{"formula": "HCHO* dissociation to CH2* + O* at the (100) surface of iridium", "xc": "RPBE//rev-vdW-DF2", "energy barrier for the surface reaction from the adsorbed initial state [eV]": 0.75, "transition-state energy relative to the gas-phase reactant [eV]": 0.14}
{"formula": "bond scission in SiHI2* yielding SiI2* + H* on Si-terminated Mo3Si(110) after adsorption of an additional 11.8 Si atoms nm⁻²", "case": "simulation cell of 1.35 nm² in the surface plane", "xc": "r2SCAN+rVV10//rev-vdW-DF2", "remark": "the same calculation in rev-vdW-DF2 missed its lab check on clean surfaces' barriers", "energy barrier for the surface reaction from the adsorbed initial state [eV]": 0.90, "transition-state destabilisation relative to the clean surface, both energies referenced to the gas (positive = less stable) [eV]": 1.04}
{"formula": "MoF6* → MoF5* + F* on Mo(110) precovered with 14.3 Al/nm²", "case": "simulation cell of 1.12 nm² in the surface plane", "xc": "r2SCAN+rVV10//rev-vdW-DF2", "remark": "the same calculation in rev-vdW-DF2 missed its lab check on clean surfaces' barriers; an adsorbed state may be short-lived; the saddle is mainly another motion than the bond's breaking", "energy barrier for the surface reaction from the adsorbed initial state [eV]": 0.56}
{"formula": "the reaction BH2* → BH* + H* on Rh(100)", "xc": "r2SCAN+rVV10//rev-vdW-DF2", "remark": "the same calculation in rev-vdW-DF2 missed its lab check", "energy barrier for the surface reaction from the adsorbed initial state [eV]": 0.17}